PBEsol on HSE06 geometries run on model 2 of an amorphous SiO2 film on amorphous InGaZnO4, N on O's site with added H (charge 0; 0.6 Å into the amorphous InGaZnO4 from the interface; nearest its centre are H at 0.5 Å, N at 0.5 Å and Zn at 2.1 Å) in a stack (remark: atoms' shifts narrowly missed their lab check; one small model of the interface) finished: defect-induced Zn 2p core-level binding energy shift (initial-state approximation, single atom at 2.1 Å from the defect centre, lower-valued of 2 groups there) = 0.16 eV, change in Zn 2p binding energy on introducing the defect (initial-state model, single atom, higher in value of 2 kinds of site 2.1 Å from the defect centre) = 0.23 eV, defect-induced initial-state ΔEB(In 3d) for one atom at a distance of 2.3 Å from the defect center = -0.04 eV, defect-induced initial-state ΔEB(O 1s) for one atom at a distance of 2.7 Å from the defect center = 0.18 eV, defect-induced initial-state O 1s binding-energy shift averaged over 2 atoms 2.9 Å from the defect center = -0.05 eV, defect-induced initial-state ΔEB(Si 2p) for one atom at a distance of 2.9 Å from the defect center = -0.01 eV
a collision-limit estimate on PBE0-D3(BJ) run on the gas-phase reaction Si(NH2)3(NMe2) → Si(NH2)2(NMe2) + NH2 (remark: not checked against measurements) finished: upper bound on log10(k∞/s⁻¹) at 200 °C = -29.9, upper bound on log10(k∞/s⁻¹) at 300 °C = -21.3, upper bound on log10(k∞/s⁻¹) at 400 °C = -15.3
PBEsol on r2SCAN geometries run on an extra Na atom in borophosphosilicate glass with three B and two P to 14 Si, charge +1, Fermi level at mid-gap, mean over cells' lowest sites (remark: not checked against measurements; the glass is a bond-switching model) finished: solution energy referenced to bulk Na = -2.19 eV, E_sol (ref. free Na atom) = -3.34 eV
PBE0-D3(BJ)//ωB97X-D3(BJ) run on the gas-phase dissociative ionization e⁻ + BMe(NH2) → BMe⁺ + NH2 + 2 e⁻ (remark: not checked against measurements) finished: reaction threshold energy from thermochemistry at 0 K = 13.35 eV
a mean-field microkinetic model on rev-vdW-DF2 (worse than guessing on published processes) run on thermal ALD of RhSi on silicon-terminated RhSi(011) (MnP structure type, b < a < c) with Rh(CH2CHCH2)3 as the precursor followed by the co-reactants SiHCl3 and then H2, doses: 10 Pa for 2 s then 100 Pa for 10 s then 100 Pa for 10 s, with 5 s purges (remark: this model missed its lab check; growth from the precursor alone may be false; the precursor already loosens a ligand as it lands; the model has no sink for the precursor's carbon, so any that stays limits growth; self-limited growth, off the film's composition) finished: net growth per cycle (GPC) of Rh at 100 °C = 1.6 atoms/nm², net growth per cycle (GPC) of Si at 100 °C = 0.017 atoms/nm², net growth per cycle (GPC) of Rh at 200 °C = 3.0 atoms/nm², net growth per cycle (GPC) of Si at 200 °C = 0.30 atoms/nm²
transition-state theory on rev-vdW-DF2//r2SCAN+rVV10 run on W(110) (clean surface), MoCl5 adsorbed on a full inhibitor layer of butyl(dimethylamino)dimethylsilane (bound by SiMe2(nBu)(NMe2) → SiC8H20N* + ½ H2; 2.0 per nm²), less one molecule per cell,, surface cell area 1.48 nm², p = 10 Pa (remark: not checked against measurements; its electronic state is in doubt; with estimated vibrations) finished: log10 of the equilibrium fractional coverage by the intact molecule at 400 °C, ignoring reactions = 0.0
HSE06 run on monoclinic zirconia, Te atom occupying an O lattice site (TeO), 3-coordinate O site, mean O–Zr bond length 2.09 Å, spin-only moments 0 μB (charge +8) and 1 μB (charge +7) (remark: it has rearranged away from the named sites; one charge is never the lowest (negative U); an unsure charge correction; one vibration describes it poorly; such barriers missed their lab check, and real ones can be far lower) finished: classical electron trapping barrier from configuration-coordinate potential energy curves, defect charge +8 before capture = 1.20 eV, Marcus electron-capture barrier, q = +8 = 0.21 eV
HSE06 run on cubic strontium titanate, H interstitial defect (H_i), using elemental reference phases for the atomic chemical potentials (remark: a lower state may be missing; not checked against measurements) finished: defect formation energy with EF halfway between the VBM and CBM = -0.51 eV, favored charge state for the Fermi level at the gap center = 1 e, defect formation energy ΔHD,q (q = +1, EF = EV) = -2.17 eV
r2SCAN+rVV10 run on WSe2 (3 ML, layer sequence AbA BcB AbA), stacking order: bottom → top, anions: uppercase finished: a (constrained to the monolayer lattice constant aML) = 3.303 Å, potential step (top vacuum minus bottom vacuum) = 0.0 mV, out-of-plane 2D polarisation (positive upwards) = 0.000 pC/m
ωB97M-V//ωB97X-D3(BJ) run on gas-phase reaction e + CHClI2 → CClI2 + H⁺ + 2e finished: reaction threshold energy from thermochemistry at 0 K = 17.35 eV
HSE06 run on diamond cubic silicon (space group Fd-3m, no. 227), divacancy (V2) (VSi–VSi), charge-state-specific ground-state geometry finished: hydrostatic strain-induced shift in formation energy for charge state q = +1 at ΔV/V = -1.5%, with EF at the valence band maximum = -249 meV, hydrostatic strain-induced shift in formation energy for charge state q = +1 at ΔV/V = +1.5%, with EF at the valence band maximum = 199 meV, E_f(ε) − E_f(0) for charge state q = +1 with EF at the VBM, biaxial strain ε = +2% in the (001) plane, most favorable orientation = 249 meV, change in defect formation energy at -1% strain under uniaxial stress along [110] for charge state +1, most favorable orientation, Fermi level at the VBM = -297 meV, change in defect formation energy at +1% strain under uniaxial stress along [110] for charge state +1, most favorable orientation, Fermi level at the VBM = 27 meV
RPBE on r2SCAN+rVV10 geometries run on one Sc atom on free-standing pristine monolayer 1T-ZrS2 (remark: the same calculation in r2SCAN+rVV10 missed its lab check; may not be converged) finished: binding energy at the most stable site, relative to the free atom (positive = bound) = 4.41 eV, transition-state energy relative to the isolated atom, for passage through the sheet = -1.88 eV